{"compound": "Bi3AuSe2", "space_group": "P-3m1", "method": "r2SCAN+rVV10", "plasma energy ħω_p [eV]": 3.15, "√⟨v_F²⟩ [×10⁵ m/s]": 5.11, "ρ0λ product [×10⁻¹⁶ Ω m²]": 27.2, "lowest plasma frequency ωp [eV]": 1.51, "largest principal value of ωp [eV]": 3.71, "resistivity × MFP along the best axis [×10⁻¹⁶ Ω m²]": 20.2}
{"compound": "LaIr2Ga3", "space_group": "Cmcm", "method": "r2SCAN meta-GGA", "g(EF) [per eV per atom]": 0.43}
{"compound": "Sc2FeAlC", "space_group": "P4/mmm", "method": "r2SCAN meta-GGA", "11 component of the elastic stiffness tensor in Voigt notation [GPa]": 251, "12 component of the elastic stiffness tensor in Voigt notation [GPa]": 17.2, "13 component of the elastic stiffness tensor in Voigt notation [GPa]": 53.3, "33 component of the elastic stiffness tensor in Voigt notation [GPa]": 270, "44 component of the elastic stiffness tensor in Voigt notation [GPa]": 82.0, "66 component of the elastic stiffness tensor in Voigt notation [GPa]": 39.8}
{"compound": "La3FeGa3Ge2", "space_group": "P-62m", "method": "r2SCAN meta-GGA", "distance between the nearest iron and gallium atoms [Å]": 2.70, "distance between the nearest lanthanum and iron atoms [Å]": 2.94, "distance between the nearest gallium and germanium atoms [Å]": 2.95}
{"compound": "CrF3", "space_group": "R-3c", "method": "HSE06 hybrid DFT", "computed energy band gap [eV]": 5.3}
{"compound": "Rb3NaAg2As2", "space_group": "Pm", "method": "r2SCAN+rVV10", "energy above the convex hull [meV atom⁻¹]": 32, "cohesive energy Ec [eV atom⁻¹]": 2.44, "theoretical density [g cm⁻³]": 4.42}
{"compound": "Ba8N2S", "space_group": "C2/m", "method": "r2SCAN+rVV10", "enthalpy of formation [eV atom⁻¹]": -0.7}
{"compound": "MoCrCoIr", "space_group": "Pmmm", "method": "r2SCAN meta-GGA", "resistivity–mean free path product along the worst axis [×10⁻¹⁶ Ω m²]": 9.98, "transport spin polarization [%]": -15}
{"compound": "Au6SnSb", "space_group": "I4/mmm", "method": "r2SCAN meta-GGA", "volume-normalised absorption cross-section of a small spherical particle in water over 400–700 nm [μm²/μm³]": 13, "volume-normalised absorption cross-section of a small spherical particle in water over 700–1350 nm [μm²/μm³]": 3.3}
{"compound": "SrNiPN", "space_group": "P4/nmm", "method": "r2SCAN meta-GGA", "magnitude of CQ(Ni) [MHz]": 4.16, "max. NQR freq. (Ni) [MHz]": 2.08, "Vzz at the P nucleus [×10²¹ V/m²]": -0.63, "electric field gradient asymmetry η at the phosphorus nucleus": 0.00, "Vzz at the N nucleus [×10²¹ V/m²]": 2.20, "electric field gradient asymmetry η at the nitrogen nucleus": 0.00}
{"compound": "Ca3AgGa3Sn2", "space_group": "P-62m", "method": "r2SCAN meta-GGA", "average volume per atom [Å³ per atom]": 23}
{"compound": "Zr3NiPt2ZnAl2", "space_group": "Amm2", "method": "r2SCAN meta-GGA", "volume-normalised absorption cross-section of a small spherical particle in water over 400–700 nm [μm²/μm³]": 14, "volume-normalised absorption cross-section of a small spherical particle in water over 700–1350 nm [μm²/μm³]": 4.0}
{"compound": "CuAl", "space_group": "I41/amd", "method": "r2SCAN meta-GGA", "mean Bader atomic volume of copper [Å³]": 15.8, "mean Bader atomic volume of aluminum [Å³]": 10.5}
{"compound": "CrMnCuAu", "space_group": "I-4m2", "method": "r2SCAN meta-GGA", "DOS at EF with SOC [per eV per atom]": 0.42}
{"compound": "Na2NdYSe4", "space_group": "P2/m", "method": "r2SCAN+rVV10", "energy spacing of the two uppermost valence bands [eV]": 0.00}
{"compound": "Rb3Li2HgF9", "space_group": "P-3m1", "method": "r2SCAN shifted to the HSE06 gap", "computed absorption threshold measured from the band-gap energy [eV]": 0.12, "threshold energy for direct absorption of 10 per micrometer [eV]": 1.82, "optical absorption coefficient for vertical transitions at a wavelength of 589 nm [per μm]": 22, "ideal solar cell efficiency for a 0.5 μm thick absorber with direct absorption only [%]": 27.5}